DFT results

Calculations on a germanium-on-aluminum substitution in Ru₂Al₃ [I4/mmm] (the lowest of the inequivalent sites) with RPBE on r2SCAN geometries (remark: not checked against measurements) yield a solution energy of Ge relative to bulk Ge and bulk Al of 0.56 eV. With PBEsol on r2SCAN geometries, we obtain for a beryllium interstitial in WSi₂ [I4/mmm] (remark: not checked against measurements; may not be converged with the cell's size) a solution energy of Be relative to bulk Be of 2.50 eV.